DFT results

r2SCAN on HSE06 geometries gives the (Zn_Ga + Li_Ga) complex in β-Ga2O3 (charge 0, spin 1/2, on the Ga site with 4 O at a mean 1.84 Å and the Ga site with 4 O at a mean 1.84 Å, about C1 symmetry, nucleus: O with 2 Ga at 1.85 to 1.96 Å and 1 Zn at 1.94 Å, 2.28 Å from the atom with the most spin) (remark: in a test radical the isotropic part was over 25% off the all-electron value) an isotropic hyperfine interaction with the oxygen-17 nucleus of -90.1 MHz and an axial component of the ¹⁷O hyperfine tensor, (A∥ − A_iso)/2 of -55.6 MHz.
HSE06 predicts that the (V_O + Zr_Hf) complex in ferroelectric orthorhombic HfO2 (charge +1, spin 1/2, on the O site with 3 Hf at a mean 2.10 Å, about C1 symmetry, nucleus: O with 2 Hf at 2.05 to 2.15 Å and 1 Zr at 2.12 Å, 2.12 Å from the atom with the most spin) (remark: the electron may be partly the host's own) has an isotropic hyperfine interaction with the oxygen-17 nucleus of -9.04 MHz, an axial component of the ¹⁷O hyperfine tensor, (A∥ − A_iso)/2 of -3.40 MHz, a nuclear quadrupole coupling constant of ¹⁷O of 1.01 MHz, a η_EFG of 0.79, a spin-up minus spin-down electron count in the atom's Voronoi cell of 0.047 electrons and a spin-up minus spin-down s occupation in the atom's PAW sphere of 0.001 electrons.
DD-PBE0 on HSE06 geometries predicts that the (H_i + V_O) complex in ZrSiO4 (I41/amd, #141) (charge 0, spin 1/2, about Cs symmetry, nucleus: O with 1 Si at 1.63 Å and 2 Zr at 2.18 to 2.20 Å, 2.18 Å from the atom with the most spin) (remark: this charge is never the stable one) has an isotropic hyperfine interaction with the oxygen-17 nucleus of 8.97 MHz, an axial component of the ¹⁷O hyperfine tensor, (A∥ − A_iso)/2 of -1.58 MHz and a spin-up minus spin-down electron count in the atom's Voronoi cell of 0.043 electrons.
HSE06 predicts that Sr on Hf's site in HfZrO4 (Pc) (polar orthorhombic phase, Hf and Zr in alternate (001) planes, charge -1, spin 1/2, about C1 symmetry, nucleus: O with 1 O at 2.08 Å, 2 Zr at 2.19 to 2.35 Å and 2 Hf at 2.20 to 2.25 Å, 2.08 Å from the atom with the most spin) (remark: this charge is never the stable one) has an isotropic hyperfine interaction with the oxygen-17 nucleus of -75.3 MHz, an axial component of the ¹⁷O hyperfine tensor, (A∥ − A_iso)/2 of -58.7 MHz, a nuclear quadrupole coupling constant of ¹⁷O of -5.44 MHz, a η_EFG of 0.30, a spin-up minus spin-down electron count in the atom's Voronoi cell of 0.355 electrons and a spin-up minus spin-down s occupation in the atom's PAW sphere of 0.011 electrons.
DD-PBE0 on HSE06 geometries predicts that the (Si_Zr + N_O) complex in monoclinic ZrO2 (P21/c, #14) (charge +2, spin 1/2, on the O site with 3 Zr at a mean 2.09 Å, about C1 symmetry, nucleus: O with 1 Si at 1.71 Å and 2 Zr at 2.16 to 2.21 Å, 2.38 Å from the atom with the most spin) has an isotropic hyperfine interaction with the oxygen-17 nucleus of -23.1 MHz, an axial component of the ¹⁷O hyperfine tensor, (A∥ − A_iso)/2 of -6.86 MHz, a nuclear quadrupole coupling constant of ¹⁷O of -3.70 MHz and a spin-up minus spin-down electron count in the atom's Voronoi cell of 0.040 electrons.
HSE06 gives Mo on Ti's site in rutile TiO2 (P42/mnm) (charge 0, spin 1, about C2h symmetry, nucleus: O with 3 Ti at 1.94 to 1.97 Å, 5.44 Å from the atom with the most spin, mean of 2 alike) an isotropic hyperfine interaction with the oxygen-17 nucleus of -0.99 MHz, an axial component of the ¹⁷O hyperfine tensor, (A∥ − A_iso)/2 of 0.04 MHz, a nuclear quadrupole coupling constant of ¹⁷O of 1.66 MHz, a η_EFG of 0.81, a spin-up minus spin-down electron count in the atom's Voronoi cell of 0.000 electrons and a PAW-sphere p spin population of the atom of -0.001 electrons.
HSE06 gives the (H_i + F_O) complex in hafnon (HfSiO4) (charge +1, spin 1/2, about C1 symmetry, nucleus: O with 1 Si at 1.61 Å and 2 Hf at 2.15 to 2.25 Å, 2.06 Å from the atom with the most spin) (remark: this charge is never the stable one) an isotropic hyperfine interaction with the oxygen-17 nucleus of -46.7 MHz, an axial component of the ¹⁷O hyperfine tensor, (A∥ − A_iso)/2 of -15.2 MHz, a nuclear quadrupole coupling constant of ¹⁷O of -3.00 MHz, a η_EFG of 0.75, a spin-up minus spin-down electron count in the atom's Voronoi cell of 0.084 electrons and a spin-up minus spin-down s occupation in the atom's PAW sphere of 0.006 electrons.
HSE06 predicts that Cr on Ge's site in rutile GeO2 (P42/mnm) (charge -1, spin 3/2, about D2h symmetry, nucleus: O with 2 Ge at 1.84 to 1.86 Å and 1 Cr at 1.94 Å, 1.94 Å from the atom with the most spin, mean of 4 alike) has an isotropic hyperfine interaction with the oxygen-17 nucleus of 3.33 MHz, an axial component of the ¹⁷O hyperfine tensor, (A∥ − A_iso)/2 of -1.43 MHz, a nuclear quadrupole coupling constant of ¹⁷O of 6.97 MHz, a η_EFG of 0.73, a spin-up minus spin-down electron count in the atom's Voronoi cell of 0.025 electrons and a spin-up minus spin-down s occupation in the atom's PAW sphere of -0.001 electrons.
HSE06 gives the (Zr_Si + Zr_Si) complex in α-quartz SiO2 (charge +1, spin 1/2, about C1 symmetry, nucleus: O with 1 Si at 1.62 Å and 1 Zr at 1.90 Å, 2.51 Å from the atom with the most spin) an isotropic hyperfine interaction with the oxygen-17 nucleus of -6.73 MHz, an axial component of the ¹⁷O hyperfine tensor, (A∥ − A_iso)/2 of -7.90 MHz, a nuclear quadrupole coupling constant of ¹⁷O of -2.67 MHz, a η_EFG of 0.36, a spin-up minus spin-down electron count in the atom's Voronoi cell of 0.042 electrons and a spin-up minus spin-down s occupation in the atom's PAW sphere of 0.001 electrons.
HSE06 gives Hf on Al's site next to Y on Al's site in alpha-Al2O3 (R-3c) (charge 0, spin 1/2, about C3 symmetry, nucleus: O with 2 Al at 1.83 to 1.85 Å, 1 Hf at 2.14 Å and 1 Y at 2.28 Å, 2.14 Å from the atom with the most spin, mean of 3 alike) an isotropic hyperfine interaction with the oxygen-17 nucleus of -6.25 MHz, an axial component of the ¹⁷O hyperfine tensor, (A∥ − A_iso)/2 of -3.97 MHz, a nuclear quadrupole coupling constant of ¹⁷O of -3.33 MHz, a η_EFG of 0.56, a spin-up minus spin-down electron count in the atom's Voronoi cell of 0.047 electrons and a spin-up minus spin-down s occupation in the atom's PAW sphere of 0.001 electrons.
HSE06 predicts that a Cr_Sn center in rutile SnO2 (charge +1, spin 1/2, about D2h symmetry, nucleus: O with 1 Cr at 1.89 Å and 2 Sn at 2.15 Å, 1.89 Å from the atom with the most spin, mean of 2 alike) (remark: the ground state is unsure) has an isotropic hyperfine interaction with the oxygen-17 nucleus of 3.47 MHz, an axial component of the ¹⁷O hyperfine tensor, (A∥ − A_iso)/2 of 3.97 MHz, a nuclear quadrupole coupling constant of ¹⁷O of 4.80 MHz, a η_EFG of 0.64, a spin-up minus spin-down electron count in the atom's Voronoi cell of -0.054 electrons and a spin-up minus spin-down s occupation in the atom's PAW sphere of -0.001 electrons.
HSE06 predicts that a vacancy of O next to a vacancy of Y in cubic Y2O3 (Ia-3) (charge 0, spin 1/2, on the Y site with 6 O at a mean 2.28 Å, about C1 symmetry, nucleus: O with 3 Y at 2.18 to 2.21 Å, 3.18 Å from the atom with the most spin) (remark: this charge is never the stable one) has an isotropic hyperfine interaction with the oxygen-17 nucleus of -4.50 MHz, an axial component of the ¹⁷O hyperfine tensor, (A∥ − A_iso)/2 of -4.30 MHz, a nuclear quadrupole coupling constant of ¹⁷O of -0.76 MHz, a η_EFG of 0.40, a spin-up minus spin-down electron count in the atom's Voronoi cell of 0.024 electrons and a spin-up minus spin-down s occupation in the atom's PAW sphere of 0.001 electrons.